Calculated properties

Calculations on Bi2 Hg1 Sn2(001) surface [P1̄, no. 2] (thickness t = 11.5 Å) with DFT-PBEsol yield an average distance from each atom to its closest neighbor of 3.005 Å, a height difference between the highest and lowest nuclei in the film of 10.18 Å and a min. internuclear distance of 2.936 Å. Calculations on Co1 Ga1 Zr2(010) surface [P2₁/m, no. 11] (thickness t = 5.6 Å) with DFT (LDA) yield a N(E) within ~0.2 eV of EF of 1.085 states/eV per atom. With DFT (r2SCAN), we obtain for Au8Cu6InGa [Cmmm] (remark: doubtful: the cells may differ in a second way, such as a distortion that only some of them made, so their differences needn't come from the stated change) an average distance d_avg from In to the 12 nearest atoms of 2.873 Å and an average distance d_avg from Ga to the 12 nearest atoms of 2.810 Å. With hybrid DFT (HSE06), we obtain for KAgReBr6 [P312] (remark: doubtful) a theoretical energy gap of 2.4 eV.